Simulation summary

Compound; Case; Functional; Remark; Result
CpH adsorbed on Al-terminated θ-CuAl2(001); -; RPBE//rev-vdW-DF2; the same calculation in rev-vdW-DF2 missed its lab check; "ΔE_ads (negative for stable adsorption) -0.62 eV; formation energy relative to CH4(g) and H2(g) 5.88 eV"
Al(CH3)3 adsorbed on Al-terminated RuAl(100) precovered with 2.5 acac per nm²; 1.61 nm² cell, acac: acetylacetonate; optB88-vdW//rev-vdW-DF2; the same calculation in rev-vdW-DF2 missed its lab check on clean surfaces; ΔE_ads (negative for stable adsorption) -1.71 eV
SiMe3(NMe2) adsorbed on amorphous HfO2 with 6.7 OH per nm²; 0.84 intact molecules per nm²; HSE06-D3//r2SCAN+rVV10; "not checked against measurements; one small patch, and a learned potential made the glass"; binding energy to the surface (negative if bound) -1.29 eV
Cr(acac)3 precursor on bare Cu(111); 0.67 intact molecules per nm²; vdW-DF2; "the same calculation in r2SCAN+rVV10 missed its lab check; partly dissociated, with a bond stretched by over 18%"; binding energy to the surface (negative if bound) -0.13 eV
ZnEt2 adsorbed on bare wurtzite ZnO(10-10); 0.54 intact molecules per nm²; r2SCAN+rVV10; "not checked against measurements; at best metastable, as a reacted form is lower in r2SCAN+rVV10"; binding energy to the surface (negative if bound) -1.78 eV
TiCp(NMe2)3 adsorbed on hydroxylated α-Al2O3(0001), with 15.3 bridging OH per nm²; 0.73 intact molecules per nm²; ωB97M-V//r2SCAN+rVV10; not checked against measurements; binding energy to the surface (negative if bound) -1.15 eV
Ru(CO)4 adsorbed on H-precovered Ru(0001) with 9.8 H atoms per nm²; periodic surface cell of 1.02 square nanometres; rev-vdW-DF2; "this method missed its lab check on clean surfaces; it may split as it lands"; ΔE_ads (negative for stable adsorption) -3.44 eV
Ni(PF3)4/NiSi(111) adsorption system (Ni/Si-terminated, precovered with 2.6 Si atoms nm⁻²); periodic surface cell of 1.54 square nanometres; RPBE//rev-vdW-DF2; the same calculation in rev-vdW-DF2 missed its lab check on clean surfaces; "ΔE_ads (negative for stable adsorption) 0.28 eV; ΔE_ads relative to the clean surface (positive = weaker adsorption) 0.02 eV"
H2/h-BN (freestanding monolayer); 0.74 intact molecules per nm²; RPBE-D3//r2SCAN+rVV10; not checked against measurements; binding energy to the surface (negative if bound) -0.06 eV
EtI adsorbed on bare α-MoO3(010); 0.77 intact molecules per nm²; RPBE-D3//r2SCAN+rVV10; not checked against measurements; binding energy to the surface (negative if bound) -0.32 eV
SiO adsorbed on Mo(111); -; rev-vdW-DF2; this method missed its lab check; "ΔE_ads (negative for stable adsorption) -4.12 eV; ΔE_form with H2O, SiH4 and H2 gases as the energy reference -2.81 eV"
CH3 adsorbed at the Ni-terminated (100) face of δ-Ni2Si, with axes b < a < c; -; r2SCAN+rVV10//rev-vdW-DF2; the same calculation in rev-vdW-DF2 missed its lab check; "ΔE_ads (negative for stable adsorption) -2.15 eV; formation energy relative to CH4(g) and H2(g) 0.19 eV"